First-principles data

We ran LC-ωPBE-D3(BJ)/SMD//B3LYP-D4 on aqueous-phase Ge–H bond breaking by the OH⁻ ion in Ge(GeH3)3-H (a molecular model of germanium) (3 additional explicit waters, etchant concentration 1 mol/L, direct mechanism with no adduct formation, alternative to the lowest-energy path located) (remark: this method missed its lab check; ωB97M-V's barriers for Ge and SiGe are far above those from measured etch rates) and found that its Gibbs free energy of activation ΔG‡ at 25 °C for the greatest climb from the reactants or any previously reached minimum is 136.4 kJ/mol.
When an In atom (bonded to 4 O at 2.01 to 2.09 Å) in In-Zn-O in the amorphous phase (In:Zn at. ratio 2:1) (defect-free quenched configuration #2) is calculated with HSE06 on r2SCAN geometries (remark: such values missed their lab check, which had only other elements; a learned potential made the glass), the ¹¹⁵In NMR quadrupolar coupling parameter C_Q is -216 MHz.
We ran r2SCAN with a full core hole on an O atom (neighbours Ga at 1.86 Å (which has 4 O), Zn at 1.97 Å (3 O), In at 2.06 Å (5 O); 2.23 Å from the defect) at an O vacancy (charge 0; the missing O was bonded to 2 Ga and 1 Zn; nearest metals In at 2.1 Å, Zn at 2.1 Å, Ga at 2.2 Å, Ga at 2.9 Å and In at 3.2 Å) in a-InGaZnO4 (broadening width 1 eV, energies corrected to reproduce the experimental peak in ZnO) (remark: such values missed their lab check; a learned potential made the glass) and found that its onset energy of the oxygen K-edge NEXAFS spectrum at the 0.25 Mb level is 531.40 eV, its absorption-weighted mean photon energy ⟨E⟩ at the O K edge from 528 to 548 eV is 538.16 eV, its location of the 1st of 4 maxima in the O K-edge absorption cross-section is 533.5 eV, its E_peak (O K-edge XAS, 2nd of 4 peaks) is 536.7 eV, its position of the 3rd of 4 oxygen K-edge X-ray absorption peaks is 543.7 eV and its O K-edge NEXAFS peak position (4th of 4) is 546.3 eV.
We ran rev-vdW-DF2 on an ordered monolayer of the phosphonic acid C8H19O3P (R-PO(OH)2 → RPO3H* + H*, R = octyl, H* on a surface anion) on bare (101) surface of anatase TiO2 (packing density 2.58 molecules/nm², 1 per supercell) (remark: this kind of calculation missed its lab check) and found that its monolayer thickness d between the uppermost atoms of the uncoated substrate and of the molecules, neglecting H is 6.8 Å.
When (cyclopentadienyl)tris(dimethylamido)hafnium adsorbed on a full inhibitor layer of hexafluoroacetylacetone (enol) (bound by Hhfac → C5HO2F6* + ½ H2; 2.0 per nm²) on W(110) (clean surface) (cell footprint 1.48 nm², gas pressure set to 10 Pa) is calculated with transition-state theory on r2SCAN+rVV10 (remark: not checked against measurements; with estimated vibrations), the log10 of the equilibrium fractional coverage of the molecular (non-dissociated) precursor state at 250 °C, ignoring its reactions is -5.9.
We ran r2SCAN+rVV10 on polar orthorhombic (Pca21) HfO2 with Nd on 6.25% of the cation sites and compensating vacancies on 1.56% of the O sites (stress-free, one quasi-random Hf30Nd2O63 cell, uniform polarization reversal through the tetragonal structure) (remark: not checked against measurements; the tetragonal structure is distorted) and found that its barrier height for polarization switching is 57.2 meV per formula unit, its energy of the polarization-reversed state with respect to the starting state, for a fixed dopant arrangement is 36.2 meV per formula unit and its half of the polarisation reversal 2P_s along the c-axis is 48.6 μC cm⁻².
When the gas-phase dissociation SnH3(NiPr2) → SnH2(NiPr2) + H is calculated with B2GP-PLYP-D3(BJ)//ωB97X-D3(BJ) (remark: not checked against measurements), the dissociation energy at 0 K is 2.89 eV.
When a free-standing HfO2 slab (parent phase: polar orthorhombic Pca21, orientation: (110), cation layers: 8) (c as the polar axis, uptake of 1 HCl per surface in a 36 Å² cell) is calculated with r2SCAN+rVV10 (remark: not checked against measurements), the projection of the mid-slab polar displacement onto its bulk direction, normalized by the bulk magnitude is 93 %, the in-plane cation–anion polar displacement magnitude δ∥ at the film center is 0.266 Å and the mid-film cation–anion polar displacement (out-of-plane magnitude) is 0.000 Å.